DFT results

Calculations on H_i in a-In-Sn-Zn-O (In:Sn:Zn = 3:1:2) (charge -1, with H bonded to Zn at 1.79 Å, In at 1.80 Å, and 2.46 Å from the nearest O) with r2SCAN (remark: a learned potential made the glass; this method's wavenumbers just missed their lab check) yield an ω_max of H (harmonic) of 1542 1/cm and a Bader charge of the hydrogen atom of -0.42 e.

With r2SCAN, we obtain for V_OH defect (one H inside an O vacancy) in a-In-Sn-Zn-O with In:Sn:Zn = 1:1:1 (charge +1, with H bonded to In at 1.88 Å, In at 1.91 Å, and 2.55 Å from the nearest O) (remark: a learned potential made the glass; this method's wavenumbers just missed their lab check) an ω_max of H (harmonic) of 1469 1/cm and a Bader charge of the hydrogen atom of -0.44 e.

With r2SCAN, we obtain for V_OH defect (one H inside an O vacancy) in a-In-Hf-Zn-O with In:Hf:Zn = 3:1:2 (charge -1, with H bonded to In at 1.75 Å, In at 2.36 Å, and 2.52 Å from the nearest O) (remark: a learned potential made the glass; this method's wavenumbers just missed their lab check) an ω_max of H (harmonic) of 1693 1/cm and a Bader charge of the hydrogen atom of -0.42 e.

Calculations on hydrogen interstitial defect in a-In-Mg-O, In/Mg = 5/1 (charge -1, with H bonded to In at 1.83 Å, In at 2.13 Å, and 2.49 Å from the nearest O) with r2SCAN (remark: a learned potential made the glass; this method's wavenumbers just missed their lab check) yield an ω_max of H (harmonic) of 1426 1/cm and a Bader charge of the hydrogen atom of -0.44 e.